[r²SCAN] Ba5Te3I4 [C2/m]: ΔE_f = -2.02 eV per atom